First-principles data

Within r2SCAN+rVV10 with HSE06 band edges, the cubic Ag(110)/tetragonal AlGaAs2(112) [zincblende (110)] interface, lattice match 2 (remark: this method failed a lab check: a barrier's change between two metals on one substrate) is found to have an electron injection barrier of 0.995 eV and a hole injection barrier of 0.755 eV.